At the PBE level, ScIr3 (P63/mmc) shows a bulk modulus of 238 GPa.

At the r2SCAN+rVV10 level, Cs2BiCrS4 (R-3m) shows a calculated band gap E_g of 1.47 eV.